When GaN (P63mc) with Ti on 6.25% of the Ga sites (2.7×10²¹ cm⁻³) (periodic array of neutral dopants, at the undoped r2SCAN lattice, site symmetry m, no spin-orbit coupling) is calculated with r2SCAN (remark: not checked against measurements; another form is close in energy, and other methods may prefer it; dopant states pin the Fermi level, so the carrier count is an estimate), the mean energy of the lowest minority-spin Ti d level in the conduction band above the valence band edge is 4.10 eV, the lower edge of the lowest minority-spin Ti d band in the conduction band relative to the VBM is 3.88 eV, the E_top − E_VBM of the lowest minority-spin Ti d resonance in the conduction band is 4.25 eV, the occupation of the lowest minority-spin Ti d level in the conduction band is 0.0 % and the localization on Ti of the lowest minority-spin Ti d level in the CB is 76 %.